DFT results

r2SCAN+rVV10 predicts that Li2MnCoP2 (P-4m2) has a near-Fermi-level density of states (DOS, window half-width ≈ 0.2 eV) of 0.484 states/eV per atom, a shear modulus (VRH average) of 54.20 GPa, a Young's modulus (Voigt–Reuss–Hill average) of 134.3 GPa, a second-order elastic constant C11 of 191.1 GPa, a second-order elastic constant C12 of 52.38 GPa and a second-order elastic constant C13 of 45.02 GPa. r2SCAN meta-GGA predicts that hcp palladium has a near-Fermi-level density of states (DOS, window half-width ≈ 0.2 eV) of 2.174 states/eV per atom and an average vF of 2.642 10⁵ m/s. DFT (PBEsol) predicts that Cu3Pd3Sb2 (I-4m2) has a near-Fermi-level density of states (DOS, window half-width ≈ 0.2 eV) of 0.508 states/eV per atom. vdW-DF gives monoclinic Al2CuAg (Cm) (+1.6% [001] uniaxial strain) a near-Fermi-level density of states (DOS, window half-width ≈ 0.2 eV) of 0.340 states/eV per atom and an average vF of 10.16 10⁵ m/s.